| formula | case | method | total calcium spin population [electrons] | total copper spin population [electrons] | total hafnium spin population [electrons] | total oxygen spin population [electrons] |
|---|---|---|---|---|---|---|
| monoclinic HfO₂ | substitutional Ca on the Hf site next to Cu at an interstitial site (Ca_Hf–Cuᵢ), spin-1/2 center with charge 0 and roughly C1 symmetry | PBEsol on HSE06 geometries | 0.00 | 0.52 | 0.01 | 0.47 |